First-principles data

According to r²SCAN, Sr2Ag2TeSBr2 (space group Imma) has a me* of 0.26 mₑ.